LaPd2Sb2 [I4/mmm] by r²SCAN → resistivity times mean free path along worst axis 23.7 ×10⁻¹⁶ Ω m²
La5ZnGa4 [P4/mmm] by r²SCAN → resistivity times mean free path along worst axis 28.2 ×10⁻¹⁶ Ω m²